{"compound": "reaction C2H6* → C2H5* + H* on Si-terminated ZrSi2(021) (axes c < a < b)", "method": "r2SCAN+rVV10//rev-vdW-DF2", "remark": "not checked against measurements", "reaction energy with each species adsorbed separately [eV]": -0.96}
{"compound": "a free-standing (100) film of 4 cation layers cut from antipolar orthorhombic (Pbca) HfO2", "system": "indexed on a 10.0 × 5.2 × 5.0 Å cell, bare", "method": "r2SCAN on r2SCAN+rVV10 geometries", "remark": "not checked against measurements", "total energy of the corresponding bulk phase relative to the bulk m-phase (P21/c) [meV per cation]": 44.1}